* Ba2IrPtO6 [Fm-3m]: PBEsol (remark: doubtful) mean Pt-site bond distance (CN = 6) 2.046 angstrom
* C14H8Se2 [P2_1/c], at the lattice parameters of C14H8S2: r2SCAN+D3(BJ) hole conductivity effective mass (directional harmonic mean) 4.225 m_e, Voigt–Reuss–Hill shear modulus 7.12 GPa, Hill-averaged Young's modulus 18.81 GPa, Hill-averaged Poisson ratio 0.322
* C18H10F2N2O4 [P-1]: r2SCAN+rVV10 calculated energy gap 0.0 eV
* Hf2NbGa [Cmcm], at the lattice parameters of Hf2NbAl: r2SCAN θD from the mean sound velocity 261.2 K